When 2H-MoTe2 (P63/mmc, #194) ((0001) in-plane biaxial strain of -2%) is calculated with LDA, the energy relative to the unstrained cell is 10.67 meV/atom and the mean in-plane stress, positive in tension is -3.563 GPa. We ran r2SCAN on AlB2-type HoB2 ((0001) in-plane biaxial strain of +1%) and found that its mean Fermi velocity is 5.841 10⁵ m/s, its largest spin moment on one atom is 3.966 μB, its energy relative to the unstrained cell is 2.853 meV/atom and its mean in-plane stress, positive in tension is 3.921 GPa. When B2 W0.5Mo0.5 (-1.5% axial strain in the [111] direction) is calculated with LDA, the density of states within about 0.2 eV of the Fermi level is 0.532 states/eV per atom, the energy relative to the unstrained cell is 3.890 meV/atom and the uniaxial stress, positive in tension is -5.446 GPa. When ordered Ga0.5Al0.5N (P3m1, #156) (P3m1 site ordering, fraction of unlike pairs = 38%) is calculated with PBE, the energy relative to the P3m1 order with 25% unlike pairs is 0.554 meV/atom. When RuSc5N6 (P-3m1, #164) is calculated with PET-OMat-S (machine-learned potential), the energy of formation is -1.6 eV/atom. We ran PBE on Ti3Ta5C4 (P3m1) (-1.5% uniaxial strain along [0001], other dimensions held) and found that its energy relative to the unstrained cell is 3.800 meV/atom and its uniaxial stress, positive in tension is -6.381 GPa. When ordered Ge0.25Si0.75O2 (C2, #5) is calculated with PBE, the lattice constant a is 7.185 Å, the lattice constant b is 7.177 Å, the lattice constant c is 7.083 Å, the density is 2.591 g/cm³, the mean distance to the nearest neighbour is 1.650 Å and the β of the conventional cell is 90.30 °. When AlSc2LaN4 (P2/m, #10) (in the unit cell of YSc2AlN4) is calculated with PET-OMAD-S (machine-learned potential), the bulk modulus is 215 GPa.